Computed values

When tetragonal SrCrF4 (I4/mcm) is calculated with r²SCAN+U, the spin polarisation of the current along its most favourable direction is 0.0 %, the largest altermagnetic splitting between spin-up and spin-down bands is 0.00 eV, the avg. altermagnetic splitting ΔE_avg is 0.000 eV and the energy of the lowest non-altermagnetic order relative to the lowest altermagnetic order is -2.1 meV per magnetic atom. When monoclinic CsPb3O6 (C2/m) (spin-unpolarized) is calculated with r2SCAN, the mean atomic volume is 21 Å3/atom. When CdAs (P21/c) is calculated with r²SCAN+rVV10, the mean atomic volume is 25 Å3/atom. When Gd2Cu2As3O (P4/nmm) is calculated with r²SCAN+rVV10, the mean atomic volume is 18 Å3/atom. When CsFeMo2O8 (C2/m) is calculated with r²SCAN+U, the calculated Eg is 2.9 eV. We ran r²SCAN+rVV10 on hexagonal FeCl2 (P6_3/mmc) and found that its calculated minimum direct band gap is 0.14 eV. We ran r2SCAN on MgMn4Ni4Pt (R-3m) and found that its mean atomic volume is 13 Å3/atom. We ran r²SCAN+rVV10 on trigonal LiCrTe2 (P-3m1) and found that its mass density is 5.65 g/cm³, its formation energy with respect to competing phases is -20 meV/atom and its cohesive energy is 3.34 eV atom⁻¹.